DFT results

We ran r2SCAN on a substitutional chlorine impurity (Cl_O) in amorphous InGaZnO$_4$ prepared by melt quenching at 270 K/ps (oxygen site, nearest neighbors in the defect-free cell: Ga 1.84 Å, Zn 2.05 Å, In 2.14 Å, Zn 2.18 Å) (remark: a learned potential made the glass; not checked against measurements; one site in one model) and found that its V_O filling energy per ½Cl$_2$ (charge 0 vacant, +1 occupied, ε$_F$ at the CBM, negative if energy is released) is -1.84 eV and its V_O filling energy per ½Cl$_2$ (charge +2 vacant, +1 occupied, ε$_F$ at the CBM, negative if energy is released) is -2.56 eV.